DFT results

[PBEsol] N2 Nb1 Ti1 (space group P-6m2), (11-20) facet, 5.8 Å film: calculated band gap = 0.00 eV